First-principles data

Within r2SCAN+rVV10, the (0001) surface of AgCSO₃F₃ (#148) (terminated by 3 F over C, from the bulk band edges) is found to have an IP of 6.87 eV.
The titanium-oxygen pair (Ti_Al–O_N) in 2H-AlN was studied in HSE06 (remark: shallow levels aren't counted), where its most positive stable charge state equals 2 e and its most negative thermodynamically stable charge state equals -1 e.
A strontium vacancy (V_Sr) in PdZnSr₃O₆ (#167) was studied in r2SCAN with HSE06 band edges, where its number of unpaired spins in charge state 0 equals 0.00, its number of unpaired spins in charge state -1 equals 1 and its number of unpaired spins in charge state -2 equals 0.00.
The (100) surface of KZnBH₄Cl₂ (#11) (terminated by half a layer of K over H and Cl, from the bulk band edges) was studied in HSE06, where its IP equals 6.43 eV.
An interstitial palladium atom (Pdᵢ) in 4H-SiC (growth conditions giving the lowest defect formation energy) was studied in r2SCAN with HSE06 band edges (remark: further charges may be stable), where its defect formation energy ΔHD,q (q = +4, EF = EV) equals 7.74 eV, its defect formation energy ΔHD,q (q = +3, EF = EV) equals 7.20 eV, its defect formation energy ΔHD,q (q = +2, EF = EV) equals 7.08 eV, its defect formation energy ΔHD,q (q = +1, EF = EV) equals 7.49 eV and its defect formation energy ΔHD,q (q = 0, EF = EV) equals 8.65 eV.
A germanium interstitial (Geᵢ) in ordered Ge₀.₅Si₀.₅S₂ (#82) was studied in r2SCAN with HSE06 band edges (remark: further charges may be stable), where its ZPL energy for electron capture by the +1 charge state equals 2.05 eV, its lattice relaxation energy for electron capture by the +1 charge state equals 1.32 eV, its photoluminescence peak energy for radiative recombination of a conduction-band electron with the defect in charge state +1 equals 0.73 eV and its photoluminescence linewidth at 300 K for recombination of a conduction-band electron with the defect in charge state +1 equals 0.63 eV.
Within r2SCAN+rVV10 with HSE06 band edges, an antimony-for-selenium substitution (Sb_Se) in AsSe₂ (#5) (4c site (0.03, 0.28, 0.93), most favorable growth conditions for this defect) is found to have a defect formation energy ΔHD,q (q = +1, EF = EV) of 0.91 eV, a defect formation energy ΔHD,q (q = 0, EF = EV) of 1.36 eV and a defect formation energy ΔHD,q (q = -1, EF = EV) of 2.04 eV.
Within r2SCAN+rVV10 with HSE06 band edges, a vanadium-for-zinc substitution in ordered Cd₀.₅Zn₀.₅Se (#8) (under growth conditions most conducive to the defect, on the 2a site at (0.49, 0, 0.48)) is found to have a defect formation energy ΔHD,q (q = +3, EF = EV) of 0.58 eV, a defect formation energy ΔHD,q (q = +2, EF = EV) of 0.07 eV, a defect formation energy ΔHD,q (q = +1, EF = EV) of -0.13 eV and a defect formation energy ΔHD,q (q = 0, EF = EV) of 1.16 eV.
The (210) surface of MnSb2O4 (P42/mbc) (ending in half a plane of Mn over SbO2, from the bulk band edges) was studied in HSE06, where its IP equals 5.27 eV.
The (101̄0) surface of MnNa₆O₄ (#186) (terminated by Na over 2 Na) was studied in r2SCAN+U, where its outward shift δz of outer Na atoms with respect to mid-slab equals 0.03 angstrom.
The vacancy-beryllium pair (V_Sb–Be_Ga) in zinc-blende GaSb (#216) was studied in r²SCAN (remark: the host may rearrange around Be_Ga–v_Sb(-2)), where its (-2/0) thermodynamic transition level above the valence band edge equals 0.34 eV.
The (001) surface of Mn₃Sr₂Sb₂O₂ (#139) (terminated by Sr over MnO₂) was studied in r²SCAN, where its work function equals 2.70 eV.
Within r2SCAN+rVV10, Bi₂OSCl₂ (#26) is found to have a formation energy per atom of -1.09 eV atom⁻¹.
The (101̄0) surface of Nb₃MnS₆ (#182) (terminated by Nb₂S₄ over MnNb₂S₄) was studied in r²SCAN, where its work function equals 4.46 eV.
A random alloy of AgIn(Te₀.₁S₀.₉)₂ (#122) was studied in r2SCAN+rVV10, where its cell volume per atom equals 25.0 Å^3/atom.
Within HSE06, the vacancy-gallium pair (V_O–Ga_Zn) in ZnGaInO₄ (#10) (ordered mixed crystal) is found to have a metastable (+2/+3) thermodynamic transition level above the valence band edge of 2.38 eV, a metastable (+2/+3) thermodynamic transition level below the conduction band edge of 0.60 eV, a metastable (+1/+2) thermodynamic transition level above the valence band edge of 1.99 eV and a metastable (+1/+2) thermodynamic transition level below the conduction band edge of 1.00 eV.